First-principles data

## HfMoN₂ (P-6, #174), +3% uniaxial strain along [0001]
WC results
electronic density of states near the Fermi level (within about 0.4 eV): 0.212 states/eV per atom
strain energy per atom: 16.39 meV per atom
tension-positive uniaxial stress: 14.72 GPa

## OsRh3B8 (Amm2), -0.8% biaxial strain in the (001) plane
LDA results
electronic density of states near the Fermi level (within about 0.4 eV): 0.411 states/eV per atom
strain energy per atom: 2.134 meV per atom
average in-plane stress (σ_xx + σ_yy)/2 (tensile > 0): -4.919 GPa